First-principles data

With DFT (r2SCAN), we obtain for AgNa<sub>2</sub>I<sub>4</sub> (No. 2) a mass density of 4.22 g cm⁻³ and a cohesive energy of the solid of 2.32 eV per atom.
Calculations on Ba(OH)<sub>2</sub>·3H<sub>2</sub>O (No. 6) with DFT (r2SCAN) yield a mass density of 2.73 g cm⁻³, an energy above the convex hull of competing phases of 37 meV per atom and a cohesive energy of the solid of 3.84 eV per atom.
Calculations on ScTiFe3Si (P63mc) with DFT (r2SCAN) yield a mass density of 5.86 g cm⁻³, a cohesive energy of the solid of 5.00 eV per atom and a DOS(E<sub>F</sub>) of 0.489 per eV per atom.
With DFT (PBE), we obtain for GaSrGeH (No. 156) a mass density of 4.88 g cm⁻³, an energy above the convex hull of competing phases of -36 meV per atom and a cohesive energy of the solid of 3.04 eV per atom.
With DFT (r2SCAN), we obtain for NaSrAgC4 (Cmcm) a mass density of 3.18 g cm⁻³, an energy above the convex hull of competing phases of 282 meV per atom and a cohesive energy of the solid of 4.99 eV per atom.
Calculations on KReO4 (I41/a) with r2SCAN+rVV10 yield a mass density of 4.91 g cm⁻³, an energy above the convex hull of competing phases of -206 meV per atom and a cohesive energy of the solid of 5.45 eV per atom. Experimentally, it has a density of 4.68 g/cm³ (tetragonal).
Calculations on EuKS<sub>2</sub> (No. 166) with DFT (PBE) yield a mass density of 3.82 g cm⁻³, an energy above the convex hull of competing phases of -63 meV per atom, a cohesive energy of the solid of 3.86 eV per atom and a DOS(E<sub>F</sub>) of 1.11 per eV per atom.
With DFT (PBE), we obtain for B2 RuHf (No. 221) a mass density of 13.55 g cm⁻³, an energy above the convex hull of competing phases of -363 meV per atom, a cohesive energy of the solid of 7.35 eV per atom and a DOS(E<sub>F</sub>) of 0.20 per eV per atom.
Calculations on FeMnCsTe<sub>3</sub> (No. 12) with r2SCAN+rVV10 yield a mass density of 5.08 g cm⁻³ and a cohesive energy of the solid of 3.42 eV per atom.
Calculations on In<sub>6</sub>Co<sub>2</sub>Mn<sub>3</sub>Rb (No. 191) with DFT (r2SCAN) yield a mass density of 6.92 g cm⁻³, a cohesive energy of the solid of 2.90 eV per atom and a DOS(E<sub>F</sub>) of 0.54 per eV per atom.
With DFT (r2SCAN), we obtain for BaF<sub>2</sub> (No. 129) a mass density of 5.36 g cm⁻³, an energy above the convex hull of competing phases of 57 meV per atom and a cohesive energy of the solid of 5.37 eV per atom. In experiments on BaF2 (Fm-3m), the cohesive energy is 5.31 eV per atom (heats of formation). In experiments on BaF2 (phase not stated), the density is 4.89 g/cm³ (cubic).
Calculations on MnTiI5 (C2/m) with r2SCAN+U+rVV10 yield a mass density of 4.93 g cm⁻³ and an energy above the convex hull of competing phases of 7 meV per atom.